Calculated properties

Task: estimate the r2SCAN+rVV10 shifted to the HSE06 gap result for C₁₀H₈Cl₂N₂O₂ in Cc.
Answer: long-wavelength index of refraction 1.77, high-frequency dielectric constant 3.12, RI at 589 nm 1.80, double refraction at long wavelengths 0.138, refractive-index anisotropy at 589 nm 0.153 and Abbe number (νd) 28

Q: What does r2SCAN shifted to the HSE06 gap give for LaZr3F15 in R3m?
A: The long-wavelength index of refraction is 1.53, the high-frequency dielectric constant is 2.35, the RI at 589 nm is 1.54, the double refraction at long wavelengths is 0.016, the refractive-index anisotropy at 589 nm is 0.017 and the Abbe number (νd) is 75.

Task: estimate the r2SCAN+rVV10 shifted to the HSE06 gap result for C32H28CaO14PbS4 in C2/m.
Answer: long-wavelength index of refraction 1.79, high-frequency dielectric constant 3.19, RI at 589 nm 1.83, double refraction at long wavelengths 0.124, refractive-index anisotropy at 589 nm 0.130 and Abbe number (νd) 24

Q: What does r2SCAN+rVV10 shifted to the HSE06 gap give for C₁₅H₁₆O₂S in P1̄?
A: The long-wavelength index of refraction is 1.86, the high-frequency dielectric constant is 3.46, the RI at 589 nm is 1.96, the double refraction at long wavelengths is 0.442, the refractive-index anisotropy at 589 nm is 0.571 and the Abbe number (νd) is 9.2.

Task: estimate the r2SCAN shifted to the HSE06 gap result for RbTlOsF₆ in P312.
Answer: long-wavelength index of refraction 1.57, high-frequency dielectric constant 2.46, RI at 589 nm 1.62, double refraction at long wavelengths 0.047, refractive-index anisotropy at 589 nm 0.111 and photon energy at which the direct absorption coefficient reaches 1 μm⁻¹ 2.25 eV

Q: What does r2SCAN+rVV10 shifted to the HSE06 gap give for Rb₃Er₃PaS₈ in R3̄m?
A: The long-wavelength index of refraction is 2.09, the high-frequency dielectric constant is 4.35, the RI at 589 nm is 2.22, the double refraction at long wavelengths is 0.121, the refractive-index anisotropy at 589 nm is 0.225 and the photon energy at which the direct absorption coefficient reaches 1 μm⁻¹ is 2.09 eV.

Q: What does r2SCAN shifted to the HSE06 gap give for RbKCO₃ in C2/c?
A: The long-wavelength index of refraction is 1.55, the high-frequency dielectric constant is 2.40, the RI at 589 nm is 1.56, the double refraction at long wavelengths is 0.109, the refractive-index anisotropy at 589 nm is 0.115 and the Abbe number (νd) is 67.

Task: estimate the r2SCAN+rVV10 shifted to the HSE06 gap result for CsDyTe₄ in P4/nbm.
Answer: long-wavelength index of refraction 2.97, high-frequency dielectric constant 8.82, RI at 589 nm 3.96, double refraction at long wavelengths 0.826, refractive-index anisotropy at 589 nm 1.869 and photon energy at which the direct absorption coefficient reaches 1 μm⁻¹ 1.93 eV

Q: What does r2SCAN+rVV10 shifted to the HSE06 gap give for C₂₆H₄₂Cl₄N₄O in P1?
A: The long-wavelength index of refraction is 1.69, the high-frequency dielectric constant is 2.86, the RI at 589 nm is 1.72, the double refraction at long wavelengths is 0.125, the refractive-index anisotropy at 589 nm is 0.137 and the Abbe number (νd) is 33.

Task: estimate the r2SCAN+rVV10 shifted to the HSE06 gap result for MgBr2·4H2O in P21/c.
Answer: long-wavelength index of refraction 1.61, high-frequency dielectric constant 2.61, RI at 589 nm 1.63, double refraction at long wavelengths 0.068, refractive-index anisotropy at 589 nm 0.071 and Abbe number (νd) 47

Q: What does r2SCAN+rVV10 shifted to the HSE06 gap give for AgZn₂InTe₄ in I4̄2m?
A: The long-wavelength index of refraction is 2.86, the high-frequency dielectric constant is 8.20, the RI at 589 nm is 3.30, the double refraction at long wavelengths is 0.006, the refractive-index anisotropy at 589 nm is 0.034 and the photon energy at which the direct absorption coefficient reaches 1 μm⁻¹ is 1.59 eV.

Q: What does r2SCAN+rVV10 shifted to the HSE06 gap give for Ag₃TeS₃Cl in R3m?
A: The long-wavelength index of refraction is 2.49, the high-frequency dielectric constant is 6.19, the RI at 589 nm is 2.75, the double refraction at long wavelengths is 0.179, the refractive-index anisotropy at 589 nm is 0.286 and the photon energy at which the direct absorption coefficient reaches 1 μm⁻¹ is 2.49 eV.

Task: estimate the r2SCAN+rVV10 shifted to the HSE06 gap result for CsGe2Cl5 in I4/mcm.
Answer: long-wavelength index of refraction 1.95, high-frequency dielectric constant 3.82, RI at 589 nm 2.02, double refraction at long wavelengths 0.044, refractive-index anisotropy at 589 nm 0.075 and Abbe number (νd) 18

Task: estimate the r2SCAN shifted to the HSE06 gap result for Cs₂(OH)F in P2₁/m.
Answer: long-wavelength index of refraction 1.56, high-frequency dielectric constant 2.43, RI at 589 nm 1.57, double refraction at long wavelengths 0.008, refractive-index anisotropy at 589 nm 0.007 and Abbe number (νd) 58

Task: estimate the r2SCAN shifted to the HSE06 gap with spin–orbit coupling result for Tl₂Ag₂HfTe₄ in C2/m.
Answer: long-wavelength index of refraction 3.80, high-frequency dielectric constant 14.4, RI at 589 nm 4.27, double refraction at long wavelengths 0.572, refractive-index anisotropy at 589 nm 0.378 and photon energy at which the direct absorption coefficient reaches 1 μm⁻¹ 0.59 eV

Task: estimate the r2SCAN+rVV10 shifted to the HSE06 gap result for C₁₀H₁₀CuN₂O₄ in P1̄.
Answer: long-wavelength index of refraction 1.65, high-frequency dielectric constant 2.72, RI at 589 nm 1.67, double refraction at long wavelengths 0.268, refractive-index anisotropy at 589 nm 0.283 and Abbe number (νd) 37

Q: What does r2SCAN shifted to the HSE06 gap give for P₂Se₂O₉ in Cc?
A: The long-wavelength index of refraction is 1.98, the high-frequency dielectric constant is 3.91, the RI at 589 nm is 2.03, the double refraction at long wavelengths is 0.125, the refractive-index anisotropy at 589 nm is 0.140 and the Abbe number (νd) is 29.

Q: What does r2SCAN+rVV10 shifted to the HSE06 gap give for (NH4)3Zr2(SO4)F9·2H2O in C2/m?
A: The long-wavelength index of refraction is 1.55, the high-frequency dielectric constant is 2.39, the RI at 589 nm is 1.56, the double refraction at long wavelengths is 0.024, the refractive-index anisotropy at 589 nm is 0.025 and the Abbe number (νd) is 80.

Task: estimate the r2SCAN+rVV10 shifted to the HSE06 gap result for TlCeTeS in R3m.
Answer: long-wavelength index of refraction 2.50, high-frequency dielectric constant 6.26, RI at 589 nm 2.63, double refraction at long wavelengths 0.017, refractive-index anisotropy at 589 nm 0.013 and photon energy at which the direct absorption coefficient reaches 1 μm⁻¹ 2.74 eV

Task: estimate the r2SCAN shifted to the HSE06 gap result for Ac(OH)2Cl in Pnma.
Answer: long-wavelength index of refraction 1.77, high-frequency dielectric constant 3.15, RI at 589 nm 1.80, double refraction at long wavelengths 0.013, refractive-index anisotropy at 589 nm 0.014 and Abbe number (νd) 54

Q: What does r2SCAN+rVV10 shifted to the HSE06 gap give for AgCuHgI₄ in P222?
A: The long-wavelength index of refraction is 2.35, the high-frequency dielectric constant is 5.52, the RI at 589 nm is 2.60, the double refraction at long wavelengths is 0.093, the refractive-index anisotropy at 589 nm is 0.199 and the photon energy at which the direct absorption coefficient reaches 1 μm⁻¹ is 1.71 eV.

Task: estimate the r2SCAN+rVV10 shifted to the HSE06 gap result for TlReO₂F₄ in P4̄2₁m.
Answer: long-wavelength index of refraction 1.82, high-frequency dielectric constant 3.31, RI at 589 nm 1.87, double refraction at long wavelengths 0.032, refractive-index anisotropy at 589 nm 0.039 and Abbe number (νd) 24

Q: What does r2SCAN+rVV10 shifted to the HSE06 gap give for PaOSBr in R3m?
A: The long-wavelength index of refraction is 2.56, the high-frequency dielectric constant is 6.57, the RI at 589 nm is 2.84, the double refraction at long wavelengths is 0.217, the refractive-index anisotropy at 589 nm is 0.315 and the Abbe number (νd) is 5.4.

Q: What does r2SCAN shifted to the HSE06 gap give for LuRu₃O₉ in P2₁/m?
A: The long-wavelength index of refraction is 3.53, the high-frequency dielectric constant is 12.5, the RI at 589 nm is 4.37, the double refraction at long wavelengths is 0.647, the refractive-index anisotropy at 589 nm is 0.704 and the photon energy at which the direct absorption coefficient reaches 1 μm⁻¹ is 1.52 eV.

Q: What does r2SCAN+U shifted to the HSE06 gap give for Tl₂CaFeF₆ in I4/mmm?
A: The long-wavelength index of refraction is 1.76, the high-frequency dielectric constant is 3.10, the RI at 589 nm is 1.80, the double refraction at long wavelengths is 0.004, the refractive-index anisotropy at 589 nm is 0.004 and the photon energy at which the direct absorption coefficient reaches 1 μm⁻¹ is 5.14 eV.

Task: estimate the r2SCAN shifted to the HSE06 gap result for Ra₂CaSeO₆ in Fm3̄m.
Answer: long-wavelength index of refraction 1.94, high-frequency dielectric constant 3.78, RI at 589 nm 1.97, Abbe number (νd) 44, photon energy at which the direct absorption coefficient reaches 1 μm⁻¹ 4.39 eV and calculated absorption threshold measured from the band-gap energy 0.49 eV

Task: estimate the r2SCAN+U shifted to the HSE06 gap result for RbKUCl₆ in P3̄1c.
Answer: long-wavelength index of refraction 1.59, high-frequency dielectric constant 2.52, RI at 589 nm 1.61, double refraction at long wavelengths 0.013, refractive-index anisotropy at 589 nm 0.015 and Abbe number (νd) 37

Task: estimate the r2SCAN shifted to the HSE06 gap with spin–orbit coupling result for C₁₂H₁₄Cl₄N₂O₂U in P1̄.
Answer: long-wavelength index of refraction 1.73, high-frequency dielectric constant 2.99, RI at 589 nm 1.76, double refraction at long wavelengths 0.217, refractive-index anisotropy at 589 nm 0.240 and Abbe number (νd) 32

Q: What does r2SCAN shifted to the HSE06 gap give for Si₂BP in I4̄2d?
A: The long-wavelength index of refraction is 3.13, the high-frequency dielectric constant is 9.81, the RI at 589 nm is 3.38, the double refraction at long wavelengths is 0.075, the refractive-index anisotropy at 589 nm is 0.094 and the photon energy at which the direct absorption coefficient reaches 1 μm⁻¹ is 3.01 eV.

Q: What does r2SCAN+U shifted to the HSE06 gap give for FeH₂P₃O₁₀ in P2₁/c?
A: The long-wavelength index of refraction is 1.62, the high-frequency dielectric constant is 2.63, the RI at 589 nm is 1.65, the double refraction at long wavelengths is 0.038, the refractive-index anisotropy at 589 nm is 0.043 and the Abbe number (νd) is 37.

Task: estimate the r2SCAN shifted to the HSE06 gap result for Na₃Sc₂PuS₆ in C2/m.
Answer: long-wavelength index of refraction 2.27, high-frequency dielectric constant 5.15, RI at 589 nm 2.41, double refraction at long wavelengths 0.208, refractive-index anisotropy at 589 nm 0.293 and photon energy at which the direct absorption coefficient reaches 1 μm⁻¹ 2.55 eV

Q: What does r2SCAN shifted to the HSE06 gap give for CuCrHfSe₄ in Imma?
A: The long-wavelength index of refraction is 3.38, the high-frequency dielectric constant is 11.5, the RI at 589 nm is 3.68, the double refraction at long wavelengths is 0.156, the refractive-index anisotropy at 589 nm is 0.415 and the photon energy at which the direct absorption coefficient reaches 1 μm⁻¹ is 0.82 eV.